Calculated properties

LAK gives ordered Mg0.5Zn0.5S0.5Se0.5 (I212121) (remark: doubtful: it includes the strain energy of another functional's geometry) an energy of mixing from Zn2SSe and Mg2SSe in the P-4m2 structure of 7.718 meV/atom.